Simulation summary

P atom adsorbed on the Al/Ni-terminated (110) surface of NiAl | rev-vdW-DF2 | minimum bond length from adsorbed-species phosphorus to surface nickel: 2.23 angstrom | minimum bond length from adsorbed-species phosphorus to surface aluminum: 2.45 angstrom
PF₂ surface species on NiSi(010) with Ni and Si in the outermost layer (axis lengths b < a < c) | rev-vdW-DF2 | minimum bond length from adsorbed-species phosphorus to surface nickel: 2.18 angstrom | minimum bond length from adsorbed-species phosphorus to surface silicon: 2.33 angstrom | maximum F–P bond distance in the adsorbate: 1.62 angstrom
PF adsorbed at the Ni-terminated (100) face of δ-Ni₂Si, with axes b < a < c | rev-vdW-DF2 | minimum bond length from adsorbed-species phosphorus to surface nickel: 2.15 angstrom | minimum bond length from adsorbed-species phosphorus to surface silicon: 2.72 angstrom | adsorbate F–P bond length: 1.64 angstrom
PH₃ on the bare nickel (111) surface, adsorbed without dissociation, 1.20/nm² | vdW-DF2 (remark: at best metastable, as a reacted form is lower in r2SCAN+rVV10) | min. d(P–Ni), adsorbate P to surface Ni: 2.20 angstrom